DFT (r2SCAN) predicts that MAX-phase GaSc2C has a magnitude of the Ga quadrupole coupling constant of 83.9 MHz, a position of the highest-frequency peak in the gallium NQR spectrum of 41.9 MHz, an electric field gradient V_zz at C of 0.51 ×10²¹ V/m² and a C quadrupolar asymmetry parameter η_Q of 0.00. DFT (r2SCAN) gives CuPdLa2As2O2 in #115 a mean atoms-in-molecules (AIM) basin volume for La of 19.7 Å^3, a mean atoms-in-molecules (AIM) basin volume for Pd of 19.0 Å^3, a mean atoms-in-molecules (AIM) basin volume for Cu of 13.7 Å^3, a mean atoms-in-molecules (AIM) basin volume for As of 23.8 Å^3 and a mean atoms-in-molecules (AIM) basin volume for O of 13.6 Å^3. DFT (r2SCAN) gives In3Ir2Ca3 in #62 a ⟨q_Bader⟩(Ca) of 1.38 e, a ⟨q_Bader⟩(Ir) of -1.80 e and a ⟨q_Bader⟩(In) of -0.18 e. DFT (r2SCAN) gives TaTiB in #63 a site-resolved magnetic moment (Ti) of 0.59 μ_B. r²SCAN+rVV10 predicts that Rb5AsSe4Cl2 in Amm2 has an average electron effective mass of 1.50 m_0. DFT (r2SCAN) predicts that SnPt2MgSr in #119 has a 400–700 nm absorption cross section per volume of a sphere in water in the small-particle limit of 25 μm²/μm³ and a 700–1350 nm absorption cross section per volume of a sphere in water in the small-particle limit of 6.9 μm²/μm³. DFT (r2SCAN) predicts that YLaSi in #139 has an unscreened intraband plasma energy of 2.30 eV, a lowest of the three principal unscreened plasma energies of 1.24 eV, a lowest plasmon energy of 13.04 eV, a solar absorptance of an opaque sample of 51 %, a visible light transmission (VLT) through a 10 nm film of 31 % and a spectral width of the indefinite-permittivity range of 0.00 eV. DFT (r2SCAN) gives GaCuMn in #189 a max. atomic-sphere spin moment m_s of 3.81 μ_B. DFT (r2SCAN) gives HgNa2K3F9 in #164 a site-resolved magnetic moment (Hg) of 0.55 μ_B. DFT (r2SCAN) predicts that Zr10MoBi5 in I422 has an absorptive part of the interband relative permittivity at 0.5 eV of 66, an absorptive part of the interband relative permittivity at 0.75 eV of 49, an absorptive part of the interband relative permittivity at 1 eV of 38, an absorptive part of the interband relative permittivity at 1.25 eV of 28, an absorptive part of the interband relative permittivity at 1.5 eV of 23 and an absorptive part of the interband relative permittivity at 2 eV of 19. r²SCAN+rVV10 gives CsUSeS in R3m a U spin moment magnitude (with SOC) of 2.42 μ_B and a total spin moment (SOC included) of 2.89 μB per formula unit. DFT (r2SCAN) gives Ca3Se2O6I2 in #15 a mean atoms-in-molecules (AIM) basin volume for Ca of 12.8 Å^3, a mean atoms-in-molecules (AIM) basin volume for Se of 16.2 Å^3, a mean atoms-in-molecules (AIM) basin volume for I of 45.2 Å^3 and a mean atoms-in-molecules (AIM) basin volume for O of 14.8 Å^3. DFT (r2SCAN) gives Ni5LaSi2 in #71 an absorptive part of the interband relative permittivity at 3 eV of 11 and an absorptive part of the interband relative permittivity at 5 eV of 7.1. r²SCAN+U+rVV10 shifted to the HSE06 gap gives MoSn2F8 in #2 a static refractive index n(0) of 1.81, a high-frequency dielectric constant of 3.27, an index of refraction at 589 nm of 1.87, a zero-frequency electronic birefringence Δn(0) of 0.111, a birefringence at a wavelength of 589 nm of 0.144 and a direct absorption onset at α = 1 μm⁻¹ of 2.41 eV. DFT (r2SCAN) predicts that the 237Np Mössbauer effect in NpTl3I2Br6 in #12 has an isomeric shift of Np referred to NpAl2 of -1 mm/s. DFT (r2SCAN) predicts that Rh5NiV2 in #139 has an unscreened intraband plasma energy of 4.82 eV, a lowest of the three principal unscreened plasma energies of 4.59 eV, a lowest plasmon energy of 9.53 eV, a Q_LSP (−ε′/ε″) at 633 nm of 0.26, a solar absorptance of an opaque sample of 27 % and a visible light transmission (VLT) through a 10 nm film of 6 %.